Simulation summary

Compound, System, Functional, Remark, Result
amorphous HfO2 bearing 6.7 OH groups per square nanometer, "N atom (bonded to 2 C and Si, and to Hf of the surface) of intact adsorbed SiH3(NMe2), at a coverage of 0.84/nm²", PBEsol ΔSCF on r2SCAN+rVV10 geometries, "its lab check passed, but had no case like this; one small patch, and a learned potential made the glass", "N 1s BE (vs. E_vac of the adsorbate-free surface, one-point calibration to experiment) 403.96 eV"
"TiN(111), with a full layer of O in the places of the next N, and H on one O in three", "N atom (in C12H35HfN4; bonded to H, 2 C and Hf; donating an H bond to O; one of 3 alike) of reacted Hf(NEtMe)4 (turned into C12H35HfN4 (with H3 from the slab, on O)), coverage 0.62 per nm²", r2SCAN ΔSCF on r2SCAN+rVV10 geometries, "its lab check passed, but had no case like this; an idealized termination; other products may be lower; the hole is probably overscreened in this small cell", BE(N 1s) relative to the Fermi edge with single-line experimental calibration 400.88 eV; ΔBE(N 1s) vs. the substrate peak 3.66 eV; final-state (screening) contribution to the N 1s binding energy shift from the substrate line 1.77 eV